Simulation summary

RPBE//rev-vdW-DF2 predicts that the reaction COH* → CO* + H* on Si-terminated tetragonal MoSi2(112) has an activation barrier from the adsorbed reactant of 0.88 eV. LC-ωPBE-D3(BJ)/SMD//B3LYP-D4 gives Ge–H bond cleavage in the germanium cluster model GeH(GeH3)2-H by OH⁻ in aqueous solution (direct reaction in 1 M etchant without forming an adduct, 4 extra explicit solvent waters) (remark: this method missed its lab check; ωB97M-V's barriers for Ge and SiGe are far above those from measured etch rates) a Gibbs energy barrier at 25 °C (largest rise from the reactants or any minimum reached first) of 123.8 kJ/mol and a log10 of the Eyring rate per bond in s⁻¹ (25 °C, 1 mol/L of etchant) of -8.9. DFT-PBEsol predicts that fcc Rh symmetric tilt Σ5 (210)/[001] GB with Mn solute (area per solute atom of 0.81 nm²) (remark: only its sign in r2SCAN was checked against measurements) has a Rice-Wang change in the work of separation per solute atom (negative if embrittling) (solute at its most stable site on either fracture surface) of -0.45 eV. ωB97M-V//ωB97X-D3(BJ) gives the gas-phase dissociative electron attachment e⁻ + Si(O)MeCl → SiMeCl⁻ + O (remark: not checked against measurements) a thermochemical threshold energy at 0 K of 5.33 eV. vdW-DF2 gives HfCp2Me2 adsorbed on Mo(110), with half a layer of O in threefold hollows (2×1) (associative (non-dissociative) adsorption at 0.89 nm⁻²) (remark: not checked against measurements; at best metastable, as a reacted form is lower in r2SCAN+rVV10) an adsorption energy (negative if bound) of -0.77 eV. r2SCAN+rVV10 gives a surface Si atom (bonded to 2 Co and 2 Si, and to S of the adsorbate; level with the adsorbate-free surface's top heavy atom; one of 2 alike) beside adsorbed atomic S on CoSi2(111) without adsorbates, its outer trilayer consisting of one Co plane between two Si planes (surface coverage 0.91 nm⁻²) (remark: a bond of the surface opens) a shortest bond length Si-Co of 2.26 Å, a longest bond length Si-Co of 2.27 Å, a shortest bond length Si-Si of 2.57 Å, a longest bond length Si-Si of 2.59 Å and a bond length Si-S (to the adsorbate) of 2.34 Å. HSE06-D3(BJ)//r2SCAN+rVV10 predicts that the reaction SiH2Cl2(g) + H* → SiHCl2* + H2(g) (exchange with a surface group; the two bonds swap partners) at a surface Ge atom on H-covered Ge(111) (1.25 nm² cell) (remark: not checked against measurements) has an activation barrier (from the adsorbed state) of 2.19 eV, a transition-state energy (relative to the separated reactants) of 1.84 eV, a reverse barrier (from the adsorbed products) of 2.47 eV and an overall barrier (largest rise from any state to a later one, desorption included) of 2.19 eV. DFT (r2SCAN) gives Mg interstitial at an a-type TED in gallium nitride in P6_3mc, #186 (Burgers vector 1/3⟨11-20⟩, line along [0001], glide plane (1-100), core structure: 5/7 ring, one defect per 10.4 Å of line) a distance from Mg to its nearest atom (at the core, charge 0) of 2.08 Å, a Löwdin charge of Mg (at the core, charge 0) of 1.61 e, a distance of its best site from the core's centre (charge 0) of 3.7 Å and an excess Voronoi volume of its best site in the clean core (charge 0) of 13.0 %. ωB97M-V//r2SCAN+rVV10 predicts that the reaction H* → H(g) (desorption of a radical) at a surface Si atom on H-passivated 4H-SiC(0001) (surface supercell of 0.98 nm²) (remark: not checked against measurements) has a desorption energy of 4.18 eV. PBE0-D3(BJ)//ωB97X-D3(BJ) gives the reaction BH(OH)2(g) + e⁻ → BH(OH)⁺(g) + OH(g) + 2e⁻ (remark: not checked against measurements) a thermochemical threshold energy at 0 K of 13.29 eV. DFT (r2SCAN) predicts that an O atom (bonded to 4 In; 3.24 Å from the defect) at an O vacancy (charge 0; the missing O was bonded to 3 In; nearest metals In at 1.5 Å, In at 1.9 Å, In at 2.9 Å, In at 3.5 Å and In at 3.7 Å) in amorphous indium gallium zinc oxide with an atomic ratio of In:Ga:Zn = 4:1:1 (remark: not checked against measurements; a learned potential made the glass; the structure isn't a minimum in HSE06; with the core hole its sign may differ) has an initial-state O 1s binding-energy shift (relative to its element's mean in the defect-free film) of -0.28 eV and an initial-state O 1s binding-energy shift (relative to the same atom without the defect) of -0.07 eV. DFT (r2SCAN) gives a Ga atom (bonded to 4 O; 3.68 Å from the defect) at an O vacancy holding one H (charge +1; as H on metal; the missing O was bonded to 3 In and 1 Ga; nearest metals In at 1.9 Å, In at 2.5 Å, In at 2.6 Å, Ga at 2.7 Å and Zn at 3.0 Å) in amorphous indium gallium zinc oxide with an atomic ratio of In:Ga:Zn = 1:2:1 (remark: not checked against measurements; a learned potential made the glass; includes a lasting rearrangement of the glass; without the cell's charged background, about 0.2 eV higher per unit of positive charge; with the core hole its sign may differ) an initial-state Ga 1s binding-energy shift (relative to its element's mean in the defect-free film) of 0.02 eV and an initial-state Ga 1s binding-energy shift (relative to the same atom without the defect) of 0.04 eV. r2SCAN+rVV10 predicts that the 7-cation-layer α-Al2O3(0001) slab (corundum, R-3c) in vacuum (Miller indices refer to a 4.8 × 4.8 × 13.0 Å cell, 2×2 supercell, clean surfaces) (remark: not checked against measurements) has a mean bond length of O bound to 3 cations (at the surface) of 1.79 Å and a mean Bader charge of O bound to 3 cations (at the surface) of -1.65 e. PBEsol ΔSCF on r2SCAN+rVV10 geometries gives a C atom (in C6H18HfN3; bonded to 3 H and N; one of 6 alike) of the adsorbed product of the step Hf(NMe2)4 → Hf(NMe2)3* + NMe2* on clean TiN(100) surface (surface coverage 0.86 nm⁻²) (remark: its lab check passed, but had no case like this; the program warned about the relaxation's electronic state; the product may have lower forms; the hole is probably overscreened in this small cell) a core-level C 1s binding energy (from the Fermi level, calibrated to one measured line) of 286.50 eV. Experiment gives CoSi (P213) a formation enthalpy of -24 kcal/mol (FeSi type). r2SCAN+rVV10 on rescaled r2SCAN geometries gives CoSi in P213 an energy of formation of -0.5 eV/atom. r2SCAN-D4//ωB97X-D3(BJ) predicts that the gas-phase EI fragmentation pathway TiHF + e⁻ → TiF + H⁺ + 2e⁻ (remark: not checked against measurements) has a thermochemical threshold energy at 0 K of 16.35 eV. DFT (r2SCAN) predicts that W on Zr's site in amorphous Ru50Zr50 (mean over sites) (remark: not checked against measurements; a learned potential made the glass; only 1 site gave a value; sites were chosen for an easy hop of the host's atom) has a binding energy to a neighbouring Zr vacancy (positive if they attract) of -0.13 eV and a barrier to hop into a neighbouring Zr vacancy of 0.73 eV. r2SCAN+rVV10//rev-vdW-DF2 gives the surface reaction Ru(PF2)2(PF3)2_ads → Ru(PF2)2(PF3)_ads + PF3_ads over Ru(0001) (remark: this method puts whole depositions too far uphill; a ligand is bound by another atom than usual) a reaction energy (each species adsorbed separately) of -0.48 eV. B3LYP-D4/C-PCM predicts that the aqueous YCl2(H2O)-OY(OH)2(H2O) + H3PO4 reaction (Y–O cleavage, Y2O3 cluster model) (microsolvated by 3 extra waters, 1 mol/L etchant, metal binds the entering ligand first) (remark: this method missed its lab check; the metal has fewer neighbors than in many solids, so may react far more easily than its film; the metal may hold too few waters; ωB97M-V's barriers on metals are below measured ones; forms with a further bridge, which can be much lower, were left out) has a Gibbs energy rise at 25 °C (between the two points that set ωB97M-V's barrier) of 42.7 kJ/mol. r2SCAN+rVV10 gives F2 adsorbate on a bare m-ZrO2(-111) slab (coverage 0.75 per nm², reacted: split into 2 × F (on Zr), 1 F-F bond opened) (remark: not checked against measurements) a reactive adsorption energy from the gas (negative if exothermic) of -4.47 eV. binary-encounter-Bethe (BEB) theory on Hartree-Fock orbitals with an ωB97M-V threshold predicts that gaseous CClBr2 (name: dibromochloromethyl radical) (remark: not checked against measurements) has a peak total electron-impact ionization cross section of 12.3 Å² and an electron energy at the peak of the ionization cross section of 67 eV. r2SCAN+rVV10 with HSE06 band edges predicts that Ti on Ga's site in zinc-blende GaSb in F-43m (remark: an unsure finite-size correction; spin-orbit coupling matters here, and is left out; less sure for a partly filled d or f shell; this method missed its lab check) has a transition level above valence band (+1/0) of 0.16 eV, a transition level below conduction band (+1/0) of 0.72 eV, a transition level above valence band (0/-1) of 0.59 eV and a transition level below conduction band (0/-1) of 0.28 eV. HISS gives nitrogen substituting for oxygen in amorphous gallium zinc oxide with Ga:Zn = 1:5 (O site whose first shell was Zn at 1.89, 1.94, 1.96 and 2.19 Å, electron chemical potential at the CBM, atomic chemical potentials set by ½N2 and ½O2) (remark: a learned potential made the glass; not checked against measurements, and a related check on crystals missed; a single hole may be bound too weakly; one site in one model) a formation energy (charge 0) of 4.62 eV. DFT-PBEsol gives P_B in boron nitride in F-43m, #216 (uncharged) (remark: from a small supercell, whose images affect the defect strongly) an on-site force constant of P (softest direction) of 31.9 eV/Å², an on-site force constant of P (intermediate direction) of 51.3 eV/Å² and an on-site force constant of P (stiffest direction) of 54.4 eV/Å². ωB97M-V//r2SCAN+rVV10 gives the ligand transfer F* + Hacac → acac* + HF, which hands acac to a top Y atom (originally bonded to 8 F) on YF3 surface with (010) orientation (cell area 1.66 nm²) (remark: r2SCAN+rVV10 missed its lab check on barriers) an activation barrier (from the adsorbed state) of 0.63 eV, a transition-state energy (relative to the separated reactants) of -0.80 eV, a reverse barrier (from the adsorbed products) of 0.13 eV and an overall barrier (largest rise from any state to a later one, desorption included) of 1.30 eV. HISS predicts that chlorine substituting for oxygen in amorphous indium zinc oxide with In:Zn = 2:1 (O site, first shell in the undefected cell: 2 Zn at 2.07, 2.10 Å + 2 In at 2.17, 2.32 Å) (remark: a learned potential made the glass; not checked against measurements; one site in one model) has a reaction energy of filling the O vacancy (negative if favourable) (from ½Cl2, charge +2 when empty and +1 when filled, Fermi level at the conduction band minimum) of -2.33 eV. RPBE//rev-vdW-DF2 predicts that scission of SiH2I* into SiHI* and H* on the (011) face of PtSi terminated by Si (axes b < a < c) (remark: not checked against measurements) has a reaction energy (each species adsorbed separately) of -0.16 eV. HSE06 on r2SCAN+rVV10 geometries predicts that layered hexagonal AlN doped with 16.7 cat% Gd, held flat (in-plane cell vectors of the wurtzite phase's (0001) plane scaled by 0% biaxial strain, one special quasi-random Al40Gd8N48 cell) (remark: this method missed its lab check; 4f levels left out) has a computed band gap (counting any defect levels) of 3.2 eV. ωB97M-V/SMD//B3LYP-D4 with no outer waters gives the aqueous reaction of the singlet octahedral complex [Hf(OH)5(H2O)]⁻ to give the singlet trigonal-bipyramidal complex [Hf(OH)5]⁻ (water in the balanced reaction taken as liquid) (remark: not checked against measurements) a standard Gibbs energy change at 25 °C of 6.6 kJ/mol. HSE06 on r2SCAN+rVV10 geometries predicts that wurtzite AlN with Gd on 8.33% of the cation sites ((0001) film at -2% biaxial strain, one quasi-random Al44Gd4N48 cell, lowest unconstrained path found for polarization reversal in 48 formula units) (remark: not checked against measurements) has a switching barrier of 68.1 meV per formula unit. HSE06 on r2SCAN geometries predicts that an In atom (bonded to 6 O at 2.09 to 2.45 Å) in a-InGaZnO4 model prepared by cooling at 270 K/ps (sample 1, generated by quenching, no defect introduced) (remark: such values missed their lab check, which had only other elements; a learned potential made the glass) has a quadrupole coupling C_Q of ¹¹⁵In of 198 MHz. rev-vdW-DF2//r2SCAN+rVV10 predicts that the reaction Si-H* + TiI4 → Si-I* + TiHI3 on dimerized Si(100)-(2×1) surface saturated with one H atom per dimer atom (supercell area of 1.18 nm²) (remark: not checked against measurements) has a reaction energy (from the separated reactants to the adsorbed products) of 0.22 eV, a reaction energy (from the separated reactants to the separated products) of 0.88 eV and a desorption energy of the gaseous product of 0.67 eV.